Computed values

## Sr2Ti2As2OF2 (space group I4/mmm), (100)-oriented surface, 4.0 Å film
DFT-PBEsol results
density of states within about 0.2 eV of the Fermi level: 0.490 states/eV per atom